DFT results

HSE06 gives interstitial Nb in diamond cubic elemental silicon (charge 0, spin 1/2, about C3v symmetry, nucleus: Si with 4 Si at 2.32 to 2.48 Å and 1 Nb at 2.46 Å, 2.46 Å from the atom with the most spin, mean of 3 alike) (remark: sensitive to the k-mesh; rough, as it's sensitive to the k-mesh; the isotropic part lacks core polarization) a ²⁹Si HFC A_xx (principal value of smallest magnitude) of 10.7 MHz, a ²⁹Si principal hyperfine coupling constant (intermediate in magnitude) of 12.1 MHz and a largest-magnitude principal component of A(²⁹Si) of 12.4 MHz.
transition-state theory on RPBE//r2SCAN+rVV10 gives the reaction SiHCl(g) → SiHCl* (addition to dangling bonds; the Si atom bridges the two sites) at two neighbouring top atoms (bare C and bare C) on 4H-SiC(000-1), otherwise H-terminated (slab model with a 0.98 nm² lateral cell) (remark: r2SCAN+rVV10 missed its lab check on barriers; a spin crossing wasn't calculated; the saddle may be that of another motion) a log10 of the rate coefficient in s⁻¹ for crossing the barrier out of the adsorbed state at 1100 °C of 12.0, a log10 of the rate coefficient in s⁻¹ for crossing the barrier out of the adsorbed state at 1350 °C of 12.0 and a log10 of the rate coefficient in s⁻¹ for crossing the barrier out of the adsorbed state at 1600 °C of 12.0.